transition-state theory on RPBE with r2SCAN+rVV10's prefactor run on single Ti adatom at an A step (with a square microfacet) of Os(0001) (remark: the same calculation in r2SCAN+rVV10 missed its lab check on barriers) finished: terrace diffusion hop rate per path at 25 °C = 1.6e+06 s⁻¹, terrace diffusion hop rate per path at 100 °C = 3e+07 s⁻¹, terrace diffusion hop rate per path at 250 °C = 8.8e+08 s⁻¹, terrace diffusion hop rate per path at 400 °C = 5.7e+09 s⁻¹
transition-state theory on RPBE with r2SCAN+rVV10's prefactor run on a single Ti adatom at a B step (with a triangular microfacet) of Ir(111) (remark: the same calculation in r2SCAN+rVV10 missed its lab check on barriers) finished: terrace diffusion hop rate per path at 25 °C = 3.1e+06 s⁻¹, terrace diffusion hop rate per path at 100 °C = 5.1e+07 s⁻¹, terrace diffusion hop rate per path at 250 °C = 1.2e+09 s⁻¹, terrace diffusion hop rate per path at 400 °C = 7.3e+09 s⁻¹
transition-state theory on r2SCAN+rVV10 with PBEsol's prefactor run on adsorbed In monomer at a type-B step (triangular microfacet) on Pd(111) (remark: this method missed its lab check on barriers; the slab's magnetism may be an artefact; only a scale, as the barrier is under 3 kT) finished: terrace diffusion hop rate per path at 250 °C = 1.4e+11 s⁻¹, terrace diffusion hop rate per path at 400 °C = 2.3e+11 s⁻¹
transition-state theory on r2SCAN+rVV10 run on single Rh adatom at an A step (with a square microfacet) of Au(111) (remark: this method missed its lab check on barriers; the adatom is metastable, as it's lower once it enters or rearranges the surface) finished: terrace diffusion hop rate per path at 25 °C = 2e+10 s⁻¹, terrace diffusion hop rate per path at 100 °C = 5e+10 s⁻¹
transition-state theory on PBEsol with r2SCAN+rVV10's prefactor run on a single Ta adatom at an A step (with a square microfacet) of Cu(111) (remark: the same calculation in r2SCAN+rVV10 missed its lab check on barriers; the adatom is metastable, as it's lower once it enters or rearranges the surface; functionals disagree on its spin; only a scale, as the barrier is under 3 kT) finished: terrace diffusion hop rate per path at 100 °C = 1.1e+11 s⁻¹, terrace diffusion hop rate per path at 250 °C = 2.4e+11 s⁻¹, terrace diffusion hop rate per path at 400 °C = 3.6e+11 s⁻¹
transition-state theory on RPBE with PBEsol's prefactor run on adsorbed In monomer at a type-B step (triangular microfacet) on Pt(111) (remark: the same calculation in r2SCAN+rVV10 missed its lab check on barriers; the program warned about an electronic state; only a scale, as the barrier is under 3 kT) finished: terrace diffusion hop rate per path at 100 °C = 9.6e+10 s⁻¹, terrace diffusion hop rate per path at 250 °C = 2.1e+11 s⁻¹, terrace diffusion hop rate per path at 400 °C = 3.2e+11 s⁻¹